Computed values

With PET-OMat-S (machine-learned potential), we obtain for Ga$_2$NiSe$_4$ (I$\bar{4}$, No. 82) a bulk modulus of 33 GPa.